Computed values

With PBEsol, we obtain for tungsten substituting for aluminum at the Σ5 (310)[001] symmetric tilt grain boundary in θ-CuAl₂ (Γ = 1/0.91 atoms/nm²) (remark: not checked against measurements) a segregation energy from a substitutional site in bulk CuAl2 (negative if bound) (most stable site) of -0.51 eV.